We ran GGA-PBEsol on the (0001) face of beta-uranium sesquinitride (t_film = 5.7 Å) and found that its electronic DOS in a window of about ±0.2 eV centered on the Fermi energy is 1.166 states/eV per atom, its spin polarization around the Fermi energy is 95.42 % and its maximum site-projected spin moment is 1.134 μB.
We ran GGA-PBEsol on the (11-20) face of trigonal Hf3TiP4 (P3m1) (t_film = 3.6 Å) and found that its γ_surf is 1.5 J/m2.
When a slab model of the (100) surface of WAgCu (≈11 Å thick, Ag → Ru substitution at the outermost Ag sites) is calculated with r²SCAN, the electronic DOS in a window of about ±0.2 eV centered on the Fermi energy is 0.631 states/eV per atom.
When LaBiO2Te (I4mm) is calculated with r²SCAN, the volume per atom is 21 Å^3/atom.
When orthorhombic TaNbMoP3 (Amm2) is calculated with r²SCAN+SOC, the electronic DOS in a window of about ±0.2 eV centered on the Fermi energy is 0.286 states/eV per atom.
When Sn_Sc (15-fold site) in hexagonal Sc5Si3 (P63/mcm) (1 of 20 replaced) is calculated with GGA-PBEsol, the substitutional energy is 1.1 eV.
When Er_Y in monoclinic YSnF7 (P21) (1 of 4 replaced) is calculated with HSE, the calculated ε(lowest unoccupied) − ε(highest occupied) is 7.270 eV, the net magnetic moment of the simulation cell (spin only) is 3 μB and the maximum site-projected spin moment is 2.961 μB.
We ran GGA-PBEsol on the (010) face of monoclinic La2Fe2Al2C (C2/m) (t_film = 8.4 Å) and found that its vacuum work function is 3.7 eV.
We ran DFT-LDA on the (001) face of tetragonal MnAlSi (P4/nmm) (t_film = 17.1 Å) and found that its calculated VBM–CBM gap is 0.0 eV.
We ran r²SCAN on Co substituting for Cu in CaNi3CuB (P6/mmm) (1 in 6) and found that its substitutional energy is 0.7 eV.
We ran r²SCAN on tetragonal Ca2PdAu (P4/mmm) and found that its unit-cell parameter a is 3.582 angstrom and its cell parameter along the c axis is 7.012 angstrom.
When Mn3Fe3Co2Ni4 (P4mm) is calculated with r²SCAN, the electronic DOS in a window of about ±0.4 eV centered on the Fermi energy is 0.805 states/eV per atom, the spin polarization around the Fermi energy is -20.33 % and the maximum site-projected spin moment is 3.409 μB.
When the (101) surface of Hf2IrCo2 (P4/mbm) (9.1 Å film) is calculated with HSE, the vacuum work function is 3.7 eV.
When the (100) surface of Ca2Zn3 (Immm) (4.4 Å film) is calculated with r²SCAN, the calculated VBM–CBM gap is 0.0 eV.
When the (10-11) face of rhombohedral LiSnAs (R-3m) (t_film = 7.2 Å) is calculated with HSE (remark: doubtful: it includes the strain energy of another functional's geometry), the γ_surf is 0.3 J/m2.
We ran HSE on Bi_Ta in Cu3Au-type TaIr3 (1 of 8 replaced) and found that its substitutional energy is 4.4 eV.